First-principles data

Compound & System & Functional & Remark & Result \\
\hline
the gas-phase reaction Cd(NMe2)2 → CdH(NMe2) + MeN=CH2 & - & ωB97M-V//PBE0-D3(BJ) & not checked against measurements & single-step barrier height in enthalpy at 298 K 171.9 kJ mol⁻¹; one-step free-energy barrier, ΔG‡, at T = 298 K and p = 1 bar 173 kJ mol⁻¹; one-step free-energy barrier, ΔG‡, at T = 500 K and p = 1 bar 173 kJ mol⁻¹; one-step free-energy barrier, ΔG‡, at T = 700 K and p = 1 bar 173 kJ mol⁻¹ \\
gas-phase reaction AsI3 + NH3 → AsI2(NH2) + HI & - & ωB97M-V//PBE0-D3(BJ) & not checked against measurements; the saddle lies below the separated products; the barrier from the reactants' complex may be much higher & enthalpy of activation at 298 K (one step, relative to separated reactants) 55.2 kJ mol⁻¹; one-step Gibbs free energy barrier at 298 K and 1 bar relative to the separated reactants 96 kJ mol⁻¹; one-step Gibbs free energy barrier at 500 K and 1 bar relative to the separated reactants 125 kJ mol⁻¹; one-step Gibbs free energy barrier at 700 K and 1 bar relative to the separated reactants 152 kJ mol⁻¹ \\
gas-phase reaction BiMe3 + HF → BiMe2F + CH4 & - & r2SCAN-D4//PBE0-D3(BJ) & not checked against measurements; the barrier from the reactants' complex may be much higher & enthalpy of activation at 298 K (one step, relative to separated reactants) 75.3 kJ mol⁻¹ \\
gas-phase reaction SnH3(iBu) → SnH4 + Me2C=CH2 & - & ωB97M(2)//PBE0-D3(BJ) & not checked against measurements & single-step barrier height in enthalpy at 298 K 316.9 kJ mol⁻¹ \\
gas-phase reaction MoCl5 + Si(NH2)(OSiH3)3 → Mo(NHSi(OSiH3)3)Cl4 + HCl & second reactant: a molecular model of an amino group on oxide; surface modeled: silicon oxynitride & PW6B95-D3(BJ)//ωB97X-D3(BJ) & not checked against measurements & enthalpy of the doublet transition state relative to the separated reactants at 298 K 0.1 kJ mol⁻¹ \\
gas-phase reaction Pt(CH2CHCH2)2 → PtH(CH2CHCH2) + CH2CCH2 & - & ωB97M-V//PBE0-D3(BJ) & this method missed its lab check on main-group barriers; the saddle lies below the separated products; a bond opens before this saddle, over an unknown barrier & activation enthalpy of an individual reaction step at 298 K 131.5 kJ mol⁻¹ \\
gas-phase reaction Sn(dmamp)2 + HF → SnF(dmamp) + Hdmamp & dmamp: 1-dimethylamino-2-methyl-2-propoxo & r2SCAN-D4//PBE0-D3(BJ) & not checked against measurements; the saddle lies below the separated products; the reactants first form a complex; the barrier from the reactants' complex may be much higher & enthalpy of activation at 298 K (one step, relative to separated reactants) -40.6 kJ mol⁻¹ \\
gas-phase reaction SnEt4 + H2O → SnEt3(OH) + C2H6 & - & ωB97M-V//PBE0-D3(BJ) & not checked against measurements; the barrier from the reactants' complex may be much higher & enthalpy of activation at 298 K (one step, relative to separated reactants) 137.0 kJ mol⁻¹; one-step Gibbs free energy barrier at 298 K and 1 bar relative to the separated reactants 183 kJ mol⁻¹; one-step Gibbs free energy barrier at 500 K and 1 bar relative to the separated reactants 213 kJ mol⁻¹; one-step Gibbs free energy barrier at 700 K and 1 bar relative to the separated reactants 241 kJ mol⁻¹ \\
gas-phase reaction RuCp(dmpd) + H2 → Ru(dmpd)H + CpH & dmpd: 2,4-dimethylpentadienyl & r2SCAN-D4//PBE0-D3(BJ) & not checked against measurements; the saddle lies below the separated products; oxidative addition wasn't searched & enthalpy of activation at 298 K (one step, relative to separated reactants) 166.5 kJ mol⁻¹ \\
gas-phase reaction WF6 + HOSiH2OSiH2OH → W(OSiH2OSiH2OH)F5 + HF & path: proton relay through the neighboring OH; second reactant: a molecular model of a pair of neighbouring silanols; surface modeled: silica & PBE0-D3(BJ)//ωB97X-D3(BJ) & not checked against measurements; the direct proton transfer may be lower & enthalpy of activation at 298 K (singlet pathway, from separated reactants) 46.7 kJ mol⁻¹ \\
gas-phase reaction ZrCl3(StBu) → ZrCl3(SH) + Me2C=CH2 & - & ωB97M(2)//PBE0-D3(BJ) & not checked against measurements & single-step barrier height in enthalpy at 298 K 164.2 kJ mol⁻¹ \\
the gas-phase reaction Ga(NMe2)3 → GaH(NMe2)2 + MeN=CH2 & - & r2SCAN-D4//PBE0-D3(BJ) & not checked against measurements & single-step barrier height in enthalpy at 298 K 171.7 kJ mol⁻¹ \\
SiHI2 + HCl abstraction channel of the gas-phase Cl + SiH2I2 reaction & - & r2SCAN-D4//ωB97X-D3(BJ) & the same calculation in ωB97M-V missed its lab check on activation energies; a lower saddle may exist & enthalpy of the doublet transition state relative to the separated reactants at 298 K -15.1 kJ mol⁻¹ \\
the gas-phase addition Ta((CH3)3CN)(N(CH3)2)3 + H2O → Ta((CH3)3CNH)(N(CH3)2)3(OH) & - & r2SCAN-D4//ωB97X-D3(BJ) & not checked against measurements & enthalpy of activation at 298 K (singlet pathway, from separated reactants) -3.9 kJ mol⁻¹ \\
gas-phase reaction Mg(OMe)2 + H2O → Mg(OH)(OMe) + MeOH & - & ωB97M(2)//PBE0-D3(BJ) & not checked against measurements; the saddle lies below the separated products; the reactants first form a complex; the barrier from the reactants' complex may be much higher & enthalpy of activation at 298 K (one step, relative to separated reactants) -79.0 kJ mol⁻¹ \\
gas-phase reaction Ti(OEt)4 → TiH(OEt)3 + MeCHO & - & ωB97M(2)//PBE0-D3(BJ) & not checked against measurements; the saddle lies below the separated products & single-step barrier height in enthalpy at 298 K 203.6 kJ mol⁻¹ \\